DFT results

| crystal | symmetry | functional | enthalpy of mixing ΔH_mix from the Cm end members CdHg4Se3Te2 and CdHg4S3Te2 [meV/atom] |
|---|---|---|---|
| CdHg4Se2STe2 | Cm | B3LYP | 2.879 |